Simulation summary

formula	space group	method	formation energy from the elements [eV per atom]
Cu1 Ni2 Pd3	P-3m1	DFT (r2SCAN)	0.01
Fe1 La1 O5 Sn1	Pna2_1	r²SCAN+U+rVV10	-2.50